Calculated properties

pristine ruthenium (0001) substrate, surface Ru atom (bonded to 9 Ru, and to 2 C of the adsorbate; 0.1 Å above the adsorbate-free surface's top heavy atom) beside intact adsorbed imidazole, coverage 0.99 per nm²; RPBE ΔSCF on r2SCAN+rVV10 geometries (remark: its lab check passed, but had no case like this); core-level Ru 3d5/2 binding energy (from the Fermi level, calibrated to one measured line): 279.70 eV; core-level Ru 3d5/2 binding-energy shift (relative to the substrate's own line): -0.30 eV